DFT results

TaGeAs in Pnma by r²SCAN => crystallographic density Dx 10.72 g cm⁻³, E_compound − E_competing phases 79 meV atom⁻¹, cohesion energy 5.25 eV/atom, Fermi-level density of states 0.14 per eV per atom
Ca4Si3B21 in Cmmm by r²SCAN => crystallographic density Dx 2.46 g cm⁻³, E_compound − E_competing phases 23 meV atom⁻¹, cohesion energy 5.86 eV/atom, Fermi-level density of states 0.07 per eV per atom
Nb14Pt2N13 in R3m by r²SCAN => crystallographic density Dx 9.39 g cm⁻³, E_compound − E_competing phases 46 meV atom⁻¹, cohesion energy 6.88 eV/atom, Fermi-level density of states 0.15 per eV per atom
hexagonal divanadium nitride by r²SCAN => crystallographic density Dx 6.21 g cm⁻³, E_compound − E_competing phases -119 meV atom⁻¹, cohesion energy 5.80 eV/atom, Fermi-level density of states 0.51 per eV per atom [observed: density 5.99 g/cm³]
AlGaRu2Si in I4mm by r²SCAN => crystallographic density Dx 8.19 g cm⁻³, E_compound − E_competing phases 38 meV atom⁻¹, cohesion energy 5.36 eV/atom, Fermi-level density of states 0.06 per eV per atom
Zn8Mg30Li2O39 in P-4m2 by r²SCAN => crystallographic density Dx 4.19 g cm⁻³, cohesion energy 4.87 eV/atom
Ta2AlO6 in Cmmm by r²SCAN => crystallographic density Dx 8.35 g cm⁻³, cohesion energy 7.13 eV/atom
RbCdCl3 in Pnma by r2SCAN+rVV10 => crystallographic density Dx 3.71 g cm⁻³, E_compound − E_competing phases 13 meV atom⁻¹, cohesion energy 3.01 eV/atom
Cs2SnSe3 in Pnma by r²SCAN => crystallographic density Dx 4.43 g cm⁻³, cohesion energy 3.09 eV/atom
Cs10LiCu4Nb4AsTe20 in C2 by r2SCAN+rVV10 => crystallographic density Dx 5.08 g cm⁻³, cohesion energy 3.46 eV/atom, Fermi-level density of states 0.034 per eV per atom
MgAl2GeO6 in R3 by r²SCAN => crystallographic density Dx 4.56 g cm⁻³, E_compound − E_competing phases 46 meV atom⁻¹, cohesion energy 5.77 eV/atom
Mn3CuO7 in P-1 by r2SCAN+U => crystallographic density Dx 4.98 g cm⁻³, E_compound − E_competing phases 39 meV atom⁻¹
V2Ba4O8Te in Cc by r²SCAN => crystallographic density Dx 4.71 g cm⁻³, cohesion energy 5.79 eV/atom
Nb2Sc6C7 in Fm-3m by r2SCANh => crystallographic density Dx 4.65 g cm⁻³, E_compound − E_competing phases 48 meV atom⁻¹
Nb2S5 in P321 by r2SCAN+D4 => crystallographic density Dx 2.61 g cm⁻³, E_compound − E_competing phases 375 meV atom⁻¹
SnHgCs2S4 in P2/c by r2SCAN+rVV10 => crystallographic density Dx 4.47 g cm⁻³, E_compound − E_competing phases 37 meV atom⁻¹, cohesion energy 3.15 eV/atom